Task: estimate the r²SCAN+U result for cobalt iron rhodium oxide (CoFeRhO₄) in No. 91.
Answer: linear pressure coefficient of Eg -0.8 meV/GPa, calculated band gap volume deformation potential 0.15 eV, calculated volume deformation potential of the minimum direct band gap -0.04 eV, slope of ln(magnetic moment) vs. ln(volume) 0.16 and modulus of hydrostatic compression 192 GPa

Task: estimate the r²SCAN shifted to the HSE06 gap result for Zn₂NBr in No. 62.
Answer: refractive index n (λ → ∞) 2.13, ε∞ 4.53, refractive index at a wavelength of 589 nm 2.20, birefringence in the long-wavelength limit 0.048, birefringence (λ = 589 nm) 0.048 and Vd 22

Task: estimate the r²SCAN result for ZrTi3In3 in P63/m.
Answer: per-atom electron population of the occupied In(5p) states 2.3 and occupied In 5p band centre relative to EF -2.88 eV

Q: What does r²SCAN+rVV10 give for BaSb₂S₄ in No. 14?
A: The linear pressure coefficient of Eg is -74.4 meV/GPa, the calculated band gap volume deformation potential is 2.47 eV and the modulus of hydrostatic compression is 33.2 GPa.